DFT results

Cd3Te2Se (Cc); r2SCAN+rVV10 with HSE06 band edges; p-type pinning energy E<sub>pin</sub>(p) − E<sub>VBM</sub> -0.18 eV; depth of the n-type pinning level below E<sub>C</sub> -0.52 eV